Simulation summary

According to DFT (r2SCAN), Hf2CuSn (space group P4/mmm) has an atomic volume of 19.0 Å³ per atom.
At the DFT-PBEsol level, Sr2GaO4 (space group I4/mmm) shows a formation energy per atom of -2.29 eV per atom.